KMnRhCl<sub>6</sub> (space group P312, No. 149) was studied in HSE06, where its sizes of the largest moments within atomic spheres (Mn) equals 4.49 μB. HoAgS<sub>2</sub> (space group P4<sub>3</sub>2<sub>1</sub>2, No. 96) was studied in r2SCAN, where its electron density of states mass equals 0.66 m_e, its effective density of conduction states at 300 K equals 1.3e+19 per cm³, its distance to the next conduction band equals 0.00 eV, its hole mass equals 1.2 m_e, its hole density of states mass equals 2.9 m_e and its effective density of valence states at 300 K equals 1.2e+20 per cm³. Ru-99 Mossbauer data on Cr<sub>2</sub>RuRh (space group Pmmn, No. 59) was studied in r2SCAN, where its isomer shift against Ru metal (Ru) equals 0.02 mm/s, its quadrupole coupling (Ru) equals -0.17 mm/s, its field gradient Vzz (Ru) equals -2.20 ×10²¹ V/m² and its field gradient's asymmetry (Ru) equals 0.76. K<sub>3</sub>Ac(BO<sub>3</sub>)<sub>2</sub> (space group P-3m1, No. 164) was studied in r2SCAN shifted to the HSE06 gap, where its refractive index at long wavelengths equals 1.62, its electronic permittivity equals 2.63, its refractive index at 589 nm equals 1.64, its birefringence at long wavelengths equals 0.027, its birefringence at 589 nm equals 0.029 and its Abbe number equals 57. LaAuZn<sub>11</sub> (space group C2/m, No. 12) was studied in r2SCAN, where its nearest neighbours (Zn–Zn) equals 2.56 Å, its nearest neighbours (Au–Zn) equals 2.58 Å and its nearest neighbours (La–Zn) equals 3.22 Å. Within r2SCAN, YPt<sub>6</sub>In (space group P4/mmm, No. 123) is found to have a unscreened plasma energy of free electrons of 4.46 eV, a least unscreened plasma energy over polarisations of 4.24 eV, a lowest plasmon of 21.82 eV, a sunlight absorbed by an opaque piece of 40 %, a daylight through a 10 nm film of 14 % and a width of hyperbolic range of 0.00 eV. Ni<sub>2</sub>IrSb (space group P4/mmm, No. 123) was studied in HSE06, where its calculated band gap with spin-orbit coupling equals 0.00 eV. Within r2SCAN + SOC, C<sub>3</sub>H<sub>6</sub>P<sub>2</sub>O<sub>3</sub> (space group Pmn2<sub>1</sub>, No. 31) is found to have a r2SCAN gap with the coupling of 5.11 eV.